Computed values

Na3Sr3AsSb2 (P-62m), pressure: 6 GPa / GGA-PBEsol (remark: doubtful) / average electronic part of the relative permittivity: 9.405 / n∞ (orientational average): 3.067
Cs2K2Na3LiTe4 (Fmm2) / r²SCAN / average electronic part of the relative permittivity: 3.965 / n∞ (orientational average): 1.991
cesium hexafluoroiodate(V) (R-3m) / GGA-PBEsol / average electronic part of the relative permittivity: 2.311 / n∞ (orientational average): 1.520 / birefringence Δn (ne − no): 0.023 / wavenumber of the lowest-lying optical phonon at the Brillouin zone centre (negative if imaginary): -31.11 cm-1
Na3TaSe4 (I-42m), pressure: 3 GPa / r²SCAN / average electronic part of the relative permittivity: 3.845 / n∞ (orientational average): 1.961 / birefringence Δn (ne − no): -0.017
LuScB2O6 (R-3) / r2SCAN+D3(BJ)-ATM / average electronic part of the relative permittivity: 3.440 / n∞ (orientational average): 1.855 / birefringence Δn (ne − no): -0.084
ordered Ba0.25Sr0.5Ca0.25O (P4/mmm) / AM05 / average electronic part of the relative permittivity: 3.963 / n∞ (orientational average): 1.991 / birefringence Δn (ne − no): 0.000
Ga4AlAs3N2 (C2) / r2SCAN+D4 (remark: doubtful) / average electronic part of the relative permittivity: 9.766 / n∞ (orientational average): 3.125
CsSrInI6 (P312) / r2SCAN+D3(BJ) / average electronic part of the relative permittivity: 3.269 / n∞ (orientational average): 1.808
monocalcium aluminate (P21/m) / GGA-PBEsol / average electronic part of the relative permittivity: 3.315 / n∞ (orientational average): 1.821; vs expt.: CaAl2O4 (P21/c): refractive index = 1.643 (at 589 nm, single value)
KBiSe2 (R3m), at 4.5 GPa / r2SCAN+D3(BJ)-ATM / average electronic part of the relative permittivity: 8.262 / n∞ (orientational average): 2.874
Na2YSbTe4 (P2/m) / GGA-PBEsol (remark: doubtful) / average electronic part of the relative permittivity: 11.01 / n∞ (orientational average): 3.318
Sr4AsBiO (I4mm) / r²SCAN (remark: doubtful: two programs disagree under PBEsol) / average electronic part of the relative permittivity: 7.353 / n∞ (orientational average): 2.712
Mg3Be3Se4Te2 (P3m1) / GGA-PBEsol (remark: doubtful) / average electronic part of the relative permittivity: 6.006 / n∞ (orientational average): 2.451
SeO2 (P41212) / GGA-PBEsol / average electronic part of the relative permittivity: 5.196 / n∞ (orientational average): 2.280 / birefringence Δn (ne − no): 0.116; vs expt.: SeO2 (P42/mbc): refractive index = 1.76 (at 589 nm), size of the birefringence = 0.03 (at 589 nm)
ordered SrLaNa0.5Li0.5SSe2 (Amm2) / GGA-PBEsol / average electronic part of the relative permittivity: 6.279 / n∞ (orientational average): 2.506
Sr2MgBN3 (P4/mmm) / GGA-PBEsol (remark: doubtful) / average electronic part of the relative permittivity: 6.724 / n∞ (orientational average): 2.593
ScInW2O8 (P-3m1), pressure: 2 GPa / r²SCAN / average electronic part of the relative permittivity: 3.581 / n∞ (orientational average): 1.892 / birefringence Δn (ne − no): -0.095
Ba2SbAsO7 (Imma) / r²SCAN / average electronic part of the relative permittivity: 4.194 / n∞ (orientational average): 2.048
Rb2ThAu2Te4 (C2/m), cell parameters taken from K2ThAu2Te4 / GGA-PBEsol (remark: doubtful) / average electronic part of the relative permittivity: 8.465 / n∞ (orientational average): 2.909
Cd2Zn2S3Se (Cmm2), +1.2% uniaxial strain along [010] / r2SCAN+D3(BJ) / average electronic part of the relative permittivity: 5.752 / n∞ (orientational average): 2.398
InGaAlP3 (P63mc) / GGA-PBEsol (remark: doubtful) / average electronic part of the relative permittivity: 9.868 / n∞ (orientational average): 3.141
ordered Cs0.5K0.25Rb0.25AuSe (Imm2), +1% strain applied along the [100] axis / r²SCAN / average electronic part of the relative permittivity: 4.302 / n∞ (orientational average): 2.074
SiO2 (P6322) / r²SCAN (remark: doubtful: the cells may differ in a second way, such as a distortion that only some of them made, so their differences needn't come from the stated change) / average electronic part of the relative permittivity: 2.088; vs expt.: SiO2 (amorphous): electronic permittivity = 2.15 (high-frequency dielectric constant)
TaAlSeCl4 (C2), on the lattice of TaGaSeCl4 / GGA-PBEsol (remark: doubtful) / average electronic part of the relative permittivity: 6.916 / n∞ (orientational average): 2.630